First-principles data

Calculations on Sr2Cu2InSi in P4mm with PET-OMat-S (machine-learned potential) yield a frequency of the lowest Γ-point optical mode (negative values denote imaginary frequencies) of 24.49 cm-1. Calculations on Zn3Se2Te in I-4m2 with GGA-PBEsol yield an electron effective mass m* of 0.08 mₑ.